1. bilayer of BiTeI (Te-Bi-I from the bottom) sliding from AbC AbC to AbC BcA stacking, sites lettered from the bottom, anions in capitals: HSE06-D3(BJ) on r2SCAN+rVV10 geometries (remark: not checked against measurements) change in the potential step ΔV = V(vacuum above) − V(vacuum below) 14.9 mV, 2D ferroelectric polarization (half the magnitude of the out-of-plane dipole change per area on switching) 0.066 pC/m
2. 6-atom Au nanocluster on the (101) face of α-cristobalite SiO2 carrying 2.4 Me3SiO groups/nm² and 2.4 OH groups/nm², lowest form found, unreacted with the surface: r2SCAN+rVV10 (remark: this method missed its lab check; may include a change of the surface itself; an atom lies within the surface) formation energy per atom with respect to bulk metal 1.37 eV, binding energy per atom relative to free atoms (positive = bound) 2.45 eV, energy to split into supported clusters of 4 and 2 atoms 1.49 eV, energy to split into supported clusters of 3 and 3 atoms 3.12 eV
3. ferroelectric orthorhombic HfO2, La at the Hf position (LaHf), charge +2, spin 3/2, about C1 symmetry, nucleus: La with 8 O at 2.28 to 2.95 Å, part of the defect, 4.67 Å from the atom with the most spin: HSE06 (remark: a lower, rearranged state exists; the ground state is unsure; the defect's images may have set the spin's place; the electron may be partly the host's own; the isotropic part lacks core polarization) smallest-magnitude principal value of the ¹³⁹La hyperfine tensor 26.9 MHz, middle eigenvalue of the ¹³⁹La hyperfine interaction tensor (ordered by absolute value) 38.2 MHz, lanthanum-139 principal hyperfine constant A_zz (largest in magnitude) 74.0 MHz
4. amorphous indium-zinc oxide (2:1 In:Zn), Zn atom (bonded to 4 O; 3.44 Å from the defect) at an O vacancy (charge 0; the missing O was bonded to 3 In and 1 Zn; nearest metals In at 1.7 Å, In at 2.2 Å, Zn at 2.3 Å, In at 2.7 Å and Zn at 3.4 Å): r2SCAN (remark: such values missed their lab check; a learned potential made the glass; it may ionize in a larger cell) ⁶⁷Zn quadrupole coupling constant (C_Q) 26.7 MHz, quadrupolar asymmetry parameter η_Q 0.31
5. oxygen vacancy near the interface of germanium (001) with Al2O3, 0.4 Å into the amorphous Al2O3 from interface 1, the upper (001) face of Ge against Al2O3, at a site bonded to 1 Al + 2 Ge: r2SCAN (remark: one site in one model; includes a wider rearrangement of the stack; the carrier is trapped on other atoms nearby; its rebonding leaves an atom further out short of a bond; not converged with the cell's size; the same calculation in HSE06 missed its lab check) disproportionation energy U_eff for 2 D^q → D^(q+1) + D^(q−1), q = -1 -0.31 eV
6. interstitial H near the interface of SiO2 with the ±c faces of 4H-SiC, 3.1 Å into the amorphous SiO2 from interface 2, the C face, (000-1), of 4H-SiC against SiO2, bonded to 1 O at charge +1, bonded to 1 O at charge -1: HSE06 (remark: one site in one model; shallow levels aren't counted; its rebonding leaves an atom further out short of a bond; the H stays a proton, with its electrons on the stack's own atoms) stable charge state q at E_F = E_V (4H-SiC) 1 e, q at E_F = E_CBM (4H-SiC) -1 e
7. amorphous gallium-zinc oxide (5:1 Ga:Zn), Ga atom (neighbours O at 1.81, 1.90, 1.91, 1.94 and 2.15 Å; nearest metal Ga at 2.94 Å; 3.14 Å from the defect) at an O vacancy holding one H (charge 0; as H on metal; the missing O was bonded to 2 Ga and 1 Zn; nearest metals Ga at 1.6 Å, Zn at 2.1 Å, Ga at 2.8 Å, Ga at 3.1 Å and Ga at 3.2 Å): r2SCAN (remark: not checked against measurements; a learned potential made the glass; this method's Ga and In couplings were 30 to 70% too small in two measured radicals; the isotropic part lacks core polarization; this form is never the stable one in HSE06) a_iso for ⁶⁹Ga 76.3 MHz, ⁶⁹Ga principal hyperfine coupling (smallest in magnitude) 75.3 MHz, principal ⁶⁹Ga hyperfine coupling constant of intermediate magnitude 75.8 MHz, principal value of A(⁶⁹Ga) with the largest magnitude 77.9 MHz
8. H-terminated Ge(111) (one H per surface Ge atom), etch step (*Ge)GeF3 + HF(g) + H2O(g) → *GeH + GeF4(g) + H2O(g) (HF breaking the last Ge-Ge back bond, with H2O as the proton's relay; once the site has reacted with 2 HF), 1.25 nm² cell: transition-state theory on rev-vdW-DF2//r2SCAN+rVV10 (remark: r2SCAN+rVV10 missed its lab check on barriers; a barrierless path may exist; a lower path may exist; other bonds change too; the products lie above the transition state) log base 10 of the per-second reaction rate constant of the adsorbed species at 25 °C -18.7, log base 10 of the per-second reaction rate constant of the adsorbed species at 250 °C -5.7, log base 10 of the per-second reaction rate constant of the adsorbed species at 600 °C 1.2
9. monoclinic ZrO2 (P2_1/c), N at the O position (NO), on the O site with 3 Zr neighbours at a mean 2.09 Å, net spin 0 μB at charge +3 and 1 μB at charge +2, in a metastable form at charge +3: HISS (remark: one charge is never the lowest (negative U); a lower electronic state was found; such values missed their lab check) full width at half maximum of the emission band at 0 K for electron capture at charge +3 0.66 eV
10. elementary step CH3OH* → CH2OH* + H* on Ir(211) precovered with 1.6 cyclopentadienyl groups per nm², 1.82 nm² cell: optB88-vdW//rev-vdW-DF2 (remark: not checked against measurements) ΔE of reaction with adsorbates at infinite separation -0.64 eV
11. Ti (P6_3/mmc), freestanding [2-1-10]-oriented nanowire, 1.16 nm in diameter,, 18 atoms per repeat, 300 K, current along the wire: RPBE on rescaled r2SCAN geometries (remark: not checked against measurements; partly reconstructed from the ideal cut; a lower magnetic state may have been missed) ballistic Landauer conductance at μ − E_F = -0.2 eV 8.49 G₀, ballistic Landauer conductance at μ − E_F = -0.1 eV 8.81 G₀, ballistic Landauer conductance at μ − E_F = +0.1 eV 9.17 G₀, ballistic Landauer conductance at μ − E_F = +0.2 eV 8.83 G₀
12. elementary step Ni(cyclo[CCHCHCHCH])(NO)* → Ni(NO)* + cyclo[CCHCHCHCH]* over Ni2Al3(10-11) with Al termination: harmonic transition-state theory on optB88-vdW//rev-vdW-DF2 (remark: the same calculation in rev-vdW-DF2 missed its lab check on barriers; the surface itself rearranges; a lower path, on which other bonds change too, may exist; DFT didn't follow the whole path) log10 of the forward rate constant in s⁻¹ at 200 °C -1.6, log10 of the forward rate constant in s⁻¹ at 300 °C 1.0, log10 of the forward rate constant in s⁻¹ at 400 °C 2.8
13. surface reaction H2O_ads → OH_ads + H_ads on Mo(321) with 7.2 × 10¹⁴ cm⁻² of preadsorbed Br, 1.11 nm² cell: RPBE//rev-vdW-DF2 (remark: any barrier to entering the layer is left out) energy of the activated complex relative to the reactant in the gas phase 0.52 eV
14. In segregant at the Ta-terminated Mo(110)/WC-type TaN(0001) coincidence interface, one solute atom per 1.05 nm², matched at 15:14 surface cells, rotated by 0.4°, TaN strained by 1.4% and -0.7%: RPBE (remark: the same calculation in r2SCAN missed its lab check; an idealized interface, with no sites tried inside the TaN) Rice-Wang embrittlement energy per solute atom, signed negative for embrittlers and positive for cohesion enhancers, solute ending up on the Mo fracture surface -1.87 eV
15. amorphous In-Ga-Zn oxide (In:Ga:Zn = 2:1:2), O atom (bonded to 2 In and 1 Zn; 2.63 Å from the defect) at an O vacancy holding one H (charge +1; as H on metal; the missing O was bonded to 3 In and 1 Zn; nearest metals In at 1.8 Å, Zn at 2.0 Å, In at 2.2 Å, Ga at 3.5 Å and Zn at 3.7 Å): LAK on r2SCAN geometries (remark: such values missed their lab check; a learned potential made the glass; includes a lasting rearrangement of the glass) NQCC C_Q for ¹⁷O 5.17 MHz
16. a-InGaZnO (In:Ga:Zn = 1:3:6), O atom (bonded to 1 In and 3 Zn; 3.12 Å from the defect) at an O vacancy with one H 4.2 Å away (charge -1; as H on metal; the missing O was bonded to 1 Ga and 3 Zn; the metals nearest to the vacant site are Zn at 1.4 Å, Zn at 1.4 Å, Zn at 1.6 Å, Zn at 3.4 Å and Zn at 3.4 Å): r2SCAN (remark: not checked against measurements; a learned potential made the glass; metals trap two of the electrons, and in HSE06 such forms are almost never as stable as charge +1; without the cell's charged background, about 0.2 eV higher per unit of positive charge; with the core hole its sign may differ) O 1s binding energy shift without final-state effects, relative to the O average in the defect-free film -0.03 eV, change in the atom's initial-state O 1s binding energy on introducing the defect -0.07 eV